compound & case & method & remark & result \\
\hline
substrate-free HfO2 film 8 cation layers thick, cut parallel to the (011) plane of the monoclinic P21/c crystal & 1 added O (peroxo) per side per 37 Å² cell & r²SCAN+rVV10 & not checked against measurements & mean bond length of peroxide O bound to 3 cations (at the surface) 2.30 Å; mean Bader charge of peroxide O bound to 3 cations (at the surface) -0.77 e \\
freestanding (110)-oriented Hf0.5Zr0.5O2 thin film 8 cation layers thick, cut from the ferroelectric orthorhombic Pca2_1 phase & polar axis along c, alternating Hf/Zr layers, 3 extra O per 37 Å² on each face, bound as peroxide & r²SCAN+rVV10 & not checked against measurements & mean bond length of peroxide O bound to 3 cations (at the face with the higher vacuum level) 2.20 Å; mean Bader charge of peroxide O bound to 3 cations (at the face with the higher vacuum level) -0.79 e \\